DFT results

r²SCAN run on Ca2Ir3Pt6B5 (P3m1) finished: magnetic moment = 0.00 μB per atom
HSEsol run on CsRbAu2I6 (Cm) finished: magnetic moment = 0.00 μB per atom
r²SCAN run on RbK(NO3)2 (R3m) finished: magnetic moment = 0.00 μB per atom
r²SCAN run on C14 WFe2 finished: magnetic moment = 1.73 μB per atom
r²SCAN run on EuYbAg2Sb2 (P3m1) finished: magnetic moment = 1.17 μB per atom
HSE06+D3 run on LaBiS3 (Cmcm) finished: magnetic moment = 0.00 μB per atom
r²SCAN+U run on La2Be2MnO7 (P2_12_12) (remark: the magnetic order is undecided) finished: magnetic moment = 0.25 μB per atom
r²SCAN+D4 run on SbNH3Cl7 (R3) finished: magnetic moment = 0.00 μB per atom
r²SCAN+rVV10 run on TlFe2VS4 (Cm) finished: magnetic moment = 0.00 μB per atom
r²SCAN+rVV10 run on Hf3Pt3Sb4 (I-43d) finished: magnetic moment = 0.00 μB per atom
GGA-PBE run on gadolinium dicarbide (P4_2/mnm) finished: magnetic moment = 0.00 μB per atom
r²SCAN+rVV10 run on ordered Cs0.5Rb1.5S (Pmc2_1) finished: magnetic moment = 0.00 μB per atom
GGA-PBE run on MnCu (P6_3/mmc) finished: magnetic moment = 0.00 μB per atom
GGA-PBE run on Ag5SbTe4 (Cmc2_1) finished: magnetic moment = 0.00 μB per atom
r²SCAN run on olivine Fe2SiSe4 finished: magnetic moment = 0.00 μB per atom
r²SCAN run on BaAuSn3 (I4mm) finished: magnetic moment = 0.00 μB per atom
rev-vdW-DF2 run on LaSbTe (P4/nmm) finished: magnetic moment = 0.00 μB per atom
GGA-PBEsol run on LaCo4Tl4 (I4/m) (remark: the magnetic order is undecided) finished: magnetic moment = 0.00 μB per atom
r²SCAN+rVV10 run on RbCd2Zn2Sb3 (P4mm) finished: magnetic moment = 0.00 μB per atom
r²SCAN run on SrCaRhH5 (P4/nmm) finished: magnetic moment = 0.00 μB per atom
r²SCAN run on Y2ZrBe4S (R-3m) finished: magnetic moment = 0.00 μB per atom
GGA-PBEsol run on Ti3Ga4 (I4/mmm) finished: magnetic moment = 0.00 μB per atom
GGA-PBEsol run on TlBiO2 (I-4m2) finished: magnetic moment = 0.00 μB per atom
r²SCAN run on ordered Hf0.5Zr0.5Zn (Fm-3m) finished: magnetic moment = 0.00 μB per atom
r²SCAN+U+rVV10 run on YMnO3 (Cc) finished: magnetic moment = 0.80 μB per atom [measured: YMnO3 (hexagonal, P63cm): saturation moment per atom = 0.04 μB (in a saturating field, average per Mn over oxygen-deficient strained film on Al2O3 with coexisting ferromagnetic and antiferromagnetic regions, SQUID magnetometry)]
r²SCAN+rVV10 run on Cs2LiVI6 (P-3m1) (remark: the magnetic order is undecided) finished: magnetic moment = 0.00 μB per atom
r²SCAN run on Li2Mn2Fe7Ge9 (Cmmm) finished: magnetic moment = 0.35 μB per atom
r²SCAN+rVV10 run on CeBiSe2F2 (R-3m) (remark: the magnetic order is undecided) finished: magnetic moment = 0.17 μB per atom
r²SCAN+rVV10 run on Mn2Ni2Be (I4/mmm) finished: magnetic moment = 0.00 μB per atom
r²SCAN run on YTa2N2 (R-3m) finished: magnetic moment = 0.00 μB per atom
r²SCAN+rVV10 run on Hg3Te2At2 (I2_12_12_1) finished: magnetic moment = 0.00 μB per atom
r²SCAN+U run on MnUF7 (Imma) finished: magnetic moment = 0.67 μB per atom